Within r²SCAN+rVV10, tetragonal AgLiI2 (P-4m2) is found to have a net magnetic moment μ of 0.00 μB/atom.